compound & symmetry & case & method & remark & result \\
\hline
YMgInS4 & Imma & Ca on Y's site, in the growth that favours it most & r2SCAN with HSE06 band edges & further charges may be stable & formation energy with Fermi level in mid gap 1.11 eV \\
B19 MoRh & Pmma & neutral Mo vacancy, Mo-rich & r2SCAN meta-GGA & - & formation energy 2.62 eV \\
zinc-blende GeSi & F-43m & interstitial Al & r2SCAN with HSE06 band edges & - & transition level above valence band (+1/0) 1.07 eV; transition level below conduction band (+1/0) 0.02 eV \\
Al$_3$Ru$_2$ & #139 & (101) slab, top layer Ru, then Al & r2SCAN meta-GGA & - & surface energy 2.71 J/m² \\
4H-carborundum & #186 & ($\mathrm{N_{i}}$ + $\mathrm{N_{C}}$) complex & r2SCAN meta-GGA & - & transition level above valence band (+2/+1) 0.07 eV; transition level above valence band (+1/0) 0.45 eV \\
K$_3$NS$_2$O$_6$·H$_2$O & #2 & (01$\bar{1}$) slab, top layer O, then 2 O, from the bulk band edges & HSE06 hybrid DFT & - & ionization energy 6.63 eV \\
strontium magnesium molybdenum oxide & #87 & point defect $\mathrm{La_{Sr}}$ & r2SCAN with HSE06 band edges & further charges may be stable; Its formation energy is below zero at every Fermi level, so either the crystal takes up this defect in bulk, or a competing phase that would limit it isn't listed & unpaired electrons (charge +1) 0.00; unpaired electrons (charge 0) 1 \\
Al$_4$IrNiSc$_2$ & #38 & (102) slab, top layer Sc, then Al & r2SCAN meta-GGA & - & mean surface energy 1.76 J/m²; mean tensile surface stress averaged over directions 0.8 N/m \\
AlSiS & R-3m & - & HSE06 hybrid DFT & - & calculated layer band gap 1.64 eV \\
ScSbSe3 & P21/m & Se vacancy, site 2e at 0.4 0.25 0.16 & DD-RSH-CAM & further charges may be stable & transition level above valence band (+2/0) 0.31 eV; transition level below conduction band (+2/0) 0.93 eV \\
Mg$_3$O$_4$Zn & #47 & point defect $\mathrm{V_{O}}$, crystallographic site 2s, (x, y, z) = (0.5, 0, 0.24) & DD-RSH-CAM & further charges may be stable & transition level above valence band (+2/+1) 3.57 eV; transition level below conduction band (+2/+1) 3.23 eV; transition level above valence band (+1/0) 4.18 eV; transition level below conduction band (+1/0) 2.62 eV \\
monoclinic hafnium dioxide & #14 & ($\mathrm{Mg_{Hf}}$ + $\mathrm{Al_{Hf}}$) complex & r2SCAN meta-GGA & the host may rearrange around Al_Hf–Mg_Hf(-1) & metastable transition level above valence band (-1/-2) 1.22 eV \\